Calculated properties

When the initial uptake of HfCl4 after the inhibitor pentanenitrile (100 Pa; a full layer wherever it stays) on clean tungsten (110) versus OH-terminated amorphous SiO2 (4.1 OH/nm²) (at 10 Pa precursor) is calculated with transition-state theory on r2SCAN+rVV10 (no better than guessing on published processes) (remark: this method missed its lab check on sticking probabilities; first steps on ideal surfaces, not a film's selectivity; one patch of a glass that a learned potential made; the limits are for a further step that takes 1 s or no time; the slab has a lower form; this approach missed its lab check on selectivity; uptake on W(110) is rough), the lower bound on log10(r_uptake on W(110) / r_uptake on SiO2) at 150 °C is -6.4, the lower bound on log10(r_uptake on W(110) / r_uptake on SiO2) at 250 °C is -8.6, the lower bound on log10(r_uptake on W(110) / r_uptake on SiO2) at 350 °C is -10.0, the upper bound for the uptake rate on W(110) relative to that on SiO2, as log10, at 150 °C is -2.7, the upper bound for the uptake rate on W(110) relative to that on SiO2, as log10, at 250 °C is -3.0 and the upper bound for the uptake rate on W(110) relative to that on SiO2, as log10, at 350 °C is -3.2.